[PBEsol] FeSi-type osmium monosilicide, (001) surface plane, 4.7 Å thick film: ⟨dNN⟩ = 2.425 Å, height difference between the highest and lowest nuclei in the film = 3.368 Å, smallest interatomic separation = 2.396 Å
[r2SCAN] MgTe (magnesium telluride) (P6₄22): a-axis length = 4.445 Å, cell parameter along the c axis = 10.50 Å, mass per unit volume = 4.210 g/cm3, ⟨dNN⟩ = 2.829 Å, smallest interatomic separation = 2.829 Å; vs observed: MgTe (phase not stated): density 3.86 g/cm³ (hexagonal)